DFT results

At the PBEsol level, CaZn$_{5}$O$_{6}$ (C222) shows a min. optical phonon freq. at Γ (imag. as negative) of 108.4 1/cm.